Computed values

According to r²SCAN, MgK6Cl8 (Cmce) has a calculated bandgap of 5.39 eV.